Computed values

crystal & system & functional & remark & result \\
\hline
aqueous Si–N cleavage in a silicon nitride cluster model (ring Si(OH)$_{2}$NH(SiH$_{2}$NH), site Si(OH)$_{2}$-NH, etching species HF$_{2}$⁻) & plus 3 explicit H2O, etchant conc. 1 M, proceeding associatively & PBE0-D3(BJ)/SMD//B3LYP-D4 & this method missed its lab check; the change with temperature is unreliable; ωB97M-V's Si-N barriers are far below those from measured etch rates & log10 of the per-bond transition state theory rate in s⁻¹ at 80 °C in 1 M etchant 4.8 \\
H$_{3}$O⁺-assisted cleavage of the Ti–N bond in Ti(OH)$_{3}$-NHTi(OH)$_{3}$ (a model cluster for the oxidized titanium nitride surface) by HF in water & reactants plus 3 explicit H2O, preformed etchant complex conc. 1 M, incoming group attaches to the metal first & ωB97M-V/C-PCM//B3LYP-D4 & this method missed its lab check; the change with temperature is unreliable; the metal has fewer neighbors than in many solids, so may react far more easily than its film; the metal may hold too few waters; ωB97M-V's barriers on metals are below measured ones; forms with a further bridge, which can be much lower, were left out & per-bond log10 TST rate (rate in s⁻¹) for 1 M preassociated etchant at T = 80 °C 10.1 \\
the aqueous cleavage of the Si-H bond of Si(SiH3)(PH2)(OH)-H (a cluster model of silicon with phosphorus) by OH⁻ & 3 further explicit waters, etchant at 1 mol/L, associative path & PBE0-D3(BJ)/SMD//B3LYP-D4 & this method missed its lab check; the change with temperature is unreliable & log10 of the per-bond transition state theory rate in s⁻¹ at 80 °C in 1 M etchant 3.8 \\
the aqueous cleavage of the Si-N bond of Si(NH2)2(OH)-NHSiH3 (a cluster model of silicon nitride) by HF2⁻ with NH4⁺ & 3 further explicit waters, etchant at 1 mol/L, its parts already together, associative path & PBE0-D3(BJ)/SMD//B3LYP-D4 & this method missed its lab check; the change with temperature is unreliable; probably overstates the barrier, as another protonated group would leave first; ωB97M-V's Si-N barriers are far below those from measured etch rates & per-bond log10 TST rate (rate in s⁻¹) for 1 M preassociated etchant at T = 80 °C 6.2 \\
the aqueous cleavage of the Si-N bond of Si(NH2)F2-NH2 (a cluster model of silicon nitride) by HF with H3O⁺ & 3 further explicit waters, etchant at 1 mol/L, its parts already together, associative path & ωB97M-V/C-PCM//B3LYP-D4 & this method missed its lab check; the change with temperature is unreliable; ωB97M-V's Si-N barriers are far below those from measured etch rates & per-bond log10 TST rate (rate in s⁻¹) for 1 M preassociated etchant at T = 80 °C 0.3 \\
aqueous-phase reaction of HF with SiH$_{2}$(SiH$_{3}$)-SiH$_{3}$ (Si cluster model) that breaks the Si-Si bond & 1 M etchant, +3 explicit H2O, direct reaction, no adduct formed & PBE0-D3(BJ)/SMD//B3LYP-D4 & this method missed its lab check; the change with temperature is unreliable & log10 of the per-bond transition state theory rate in s⁻¹ at 80 °C in 1 M etchant -4.4 \\
wet-etch step in which aqueous HF breaks the Si-H bond of Si(OSiH$_{3}$)(SiH$_{3}$)$_{2}$-H (cluster model for native oxide on silicon) & plus 3 explicit H2O, etchant conc. 1 M, proceeding associatively & PBE0-D3(BJ)/SMD//B3LYP-D4 & this method missed its lab check; the change with temperature is unreliable & log10 of the per-bond transition state theory rate in s⁻¹ at 80 °C in 1 M etchant 1.4 \\
aqueous oxidation of the Si-C bond of Si(OH)3-CH3 (a cluster model of a low-k organosilicate) by H2O2 with F⁻ & stepwise oxidation mechanism, with 3 additional explicit waters, etchant as a preformed complex at 1 M & ωB97M-V/C-PCM//B3LYP-D4 & this method missed its lab check; the change with temperature is unreliable; probably too high, as this functional overestimates saddles with a long O-O bond & per-bond log10 TST rate (rate in s⁻¹) for 1 M preassociated etchant at T = 80 °C -11.7 \\
aqueous cleavage of the In-O bond of In(OH)2(H2O)-OSn(OH)3 (a cluster model of an oxide of In, Ga, Zn or Sn, such as IGZO or ITO) by water & 3 extra explicit H2O, pure water, hydrolysis reaction & r²SCAN-D4/SMD//B3LYP-D4 & this method missed its lab check; the change with temperature is unreliable; the metal has fewer neighbors than in many solids, so may react far more easily than its film; the metal may hold too few waters; ωB97M-V's barriers on metals are below measured ones; forms with a further bridge, which can be much lower, were left out & log10 of the per-bond transition state theory rate in s⁻¹ at 80 °C in pure H2O 8.2; log10 of the per-bond transition state theory rate in s⁻¹ at 160 °C in pure H2O 8.7 \\
the aqueous cleavage of the Ge-O bond of Ge(OH)3-OSiH3 (a cluster model of SiGe's oxide) by water & 3 further explicit waters, in pure water, associative path & ωB97M-V/C-PCM//B3LYP-D4 & this method missed its lab check; the change with temperature is unreliable & log10 of the per-bond transition state theory rate in s⁻¹ at 80 °C in pure H2O 3.0; log10 of the per-bond transition state theory rate in s⁻¹ at 160 °C in pure H2O 2.9 \\
neutral hydrolysis of the Si-N bond in the silicon oxynitride cluster model Si(NHSiH$_{3}$)(OSiH$_{3}$)(OH)-NHSiH$_{3}$ in water & model with 3 extra explicit waters, reacting associatively in pure water & r²SCAN-D4/SMD//B3LYP-D4 & this method missed its lab check; the change with temperature is unreliable; ωB97M-V's Si-N barriers are far below those from measured etch rates & log10 of the per-bond transition state theory rate in s⁻¹ at 80 °C in pure H2O 0.5; log10 of the per-bond transition state theory rate in s⁻¹ at 160 °C in pure H2O 0.9 \\
reaction of the silicon oxynitride model cluster Si(OSiH$_{3}$)$_{3}$-NHSiH$_{3}$ with aqueous OH⁻ to break the Si–N bond & plus 3 explicit H2O, etchant conc. 1 M, proceeding associatively & PBE0-D3(BJ)/SMD//B3LYP-D4 & this method missed its lab check; the change with temperature is unreliable; ωB97M-V's Si-N barriers are far below those from measured etch rates & log10 of the per-bond transition state theory rate in s⁻¹ at 80 °C in 1 M etchant 3.8 \\
attack of H$_{3}$PO$_{4}$ in water that splits the Ga–N bond of [Ga(OH)$_{3}$–NH$_{2}$]⁻ (an anionic cluster modeling GaN in an alkaline environment) & with 3 extra explicit water molecules and 1 M etchant, route where the new group first attaches to the metal & PBE0-D3(BJ)/SMD//B3LYP-D4 & this method missed its lab check; the change with temperature is unreliable; the metal has fewer neighbors than in many solids, so may react far more easily than its film; the metal may hold too few waters; ωB97M-V's barriers on metals are below measured ones & log10 of the per-bond transition state theory rate in s⁻¹ at 80 °C in 1 M etchant 7.1; log10 of the per-bond transition state theory rate in s⁻¹ at 160 °C in 1 M etchant 8.1 \\
Si-F cleavage by H$_{3}$PO$_{4}$(aq) in SiF$_{3}$-F & plus 3 explicit H2O, etchant conc. 1 M, proceeding associatively & LC-ωPBE-D3(BJ)/SMD//B3LYP-D4 & this method missed its lab check; the change with temperature is unreliable & log10 of the per-bond transition state theory rate in s⁻¹ at 80 °C in 1 M etchant 4.8; log10 of the per-bond transition state theory rate in s⁻¹ at 160 °C in 1 M etchant 5.0 \\
hydrolytic cleavage of the Ge–F bond in Ge(OH)$_{3}$-F in liquid water & model with 3 extra explicit waters, reacting associatively in pure water & PBE0-D3(BJ)/SMD//B3LYP-D4 & this method missed its lab check; the change with temperature is unreliable & log10 of the per-bond transition state theory rate in s⁻¹ at 80 °C in pure H2O 6.0; log10 of the per-bond transition state theory rate in s⁻¹ at 160 °C in pure H2O 5.7 \\
wet-etch step in which aqueous OH⁻ breaks the Si-Ge bond of the SiGe cluster model Si(GeH$_{3}$)$_{3}$-GeH$_{3}$ & plus 3 explicit H2O, etchant conc. 1 M, proceeding associatively & PBE0-D3(BJ)/SMD//B3LYP-D4 & this method missed its lab check; the change with temperature is unreliable; ωB97M-V's barriers for Ge and SiGe are far above those from measured etch rates & log10 of the per-bond transition state theory rate in s⁻¹ at 80 °C in 1 M etchant 1.5 \\